Crystal  Symmetry  Case  Method  Remark  Result
amorphous InGaZnO4 of low density (5.24 g/cm³)  -  O atom (bonded to 1 In, 1 Ga and 1 Zn; 2.80 Å from the defect) at an O vacancy holding one H (charge -1; as H on metal; the missing O was bonded to 1 In, 1 Ga and 1 Zn; nearest metals Ga at 1.5 Å, Zn at 1.7 Å, In at 2.3 Å, Zn at 3.0 Å and Zn at 3.3 Å)  HSE06 on r2SCAN geometries  such values missed their lab check; a learned potential made the glass; it may ionize in a larger cell; metals trap two of the electrons, and in HSE06 such forms are almost never as stable as charge +1  quadrupole coupling C_Q of ¹⁷O -2.91 MHz
o-HfO2  #29  In_Hf center, charge 0, spin 1/2, about C1 symmetry, nucleus: Hf with 7 O at 2.05 to 2.20 Å, 2.14 Å from the atom with the most spin  DD-PBE0 on HSE06 geometries  a lower, rearranged state exists; the electron may be partly the host's own  net spin on the atom (in its Voronoi cell) -0.006 electrons
HfZrO4  #7  Sr_Hf center, net spin 0 μB at charge 0 and 1 μB at charge -1  DD-r2SCAN  a lower electronic state was found; one charge is never the lowest (negative U); from an extrapolated curve; such values missed their lab check  relaxation energy (charge -1, from the geometry of charge 0) 4.38 eV; Huang Rhys factor (charge -1, from the geometry of charge 0) 170
MgZnSe2  P-4m2  Mn on Mg's site, an ordered alloy  DD-RSH-CAM  this charge state isn't settled  distance from the Mn atom to its nearest neighbour, Se (charge +1) 2.53 Å; displacement of the Mn atom from the lattice site (charge +1) 0.03 Å; distance from the Mn atom to its nearest neighbour, Se (charge 0) 2.57 Å; displacement of the Mn atom from the lattice site (charge 0) 0.01 Å
cluster of 5 Ta atoms on bare CoSi2(111) ending in Si-Co-Si  -  lowest flat-lying form  r2SCAN+rVV10  -  shortest Ta-Ta distance within the cluster 2.81 Å; shortest distance to a surface Si atom 2.46 Å; net Bader charge on the cluster 3.88 e; net Hirshfeld spin moment on the cluster 0.9 μB; adhesion energy against the free cluster frozen in this shape (positive if bound) 26.33 eV
wurtzite AlN with Mg on 16.7% of the cation sites and Si on 16.7% of the cation sites  -  (0001) film at -1% biaxial strain, one quasi-random Al32Mg8Si8N48 cell, uniform polarization reversal through the layered hexagonal structure  LDA  the same calculation in r2SCAN+rVV10 missed its lab check; real films switch at far lower fields  intrinsic coercive field from the path's steepest slope (forward) 41.4 MV/cm; intrinsic coercive field from the path's steepest slope (backward) 41.6 MV/cm
clean Ta(110) surface  -  band of the bend of CH bonded to two C and two Ta (the 2nd highest in wavenumber of 9 such; 2 modes per cell) at the reacting site after the step RuCp2 → Ru(C5H5)* + C5H5*, 1.2 nm² cell  rev-vdW-DF2  not checked against measurements; the product may have lower forms  infrared intensity (per cell, field normal to the surface) 0.0 km/mol
In-Ga-Zn oxide (amorphous, 1:1:2 metal atomic ratio)  -  In atom (bonded to 5 O and 1 H; to 6 O without the defect; 2.04 Å from the defect) at an O vacancy holding one H (charge +1; as H on metal; the missing O was bonded to 2 In and 2 Zn; nearest metals Zn at 1.7 Å, In at 2.2 Å, In at 2.5 Å, Zn at 2.7 Å and Ga at 3.2 Å)  LAK on r2SCAN geometries  such values missed their lab check, which had only other elements; a learned potential made the glass; the sign means little, as η is near 1  quadrupole coupling C_Q of ¹¹⁵In 207 MHz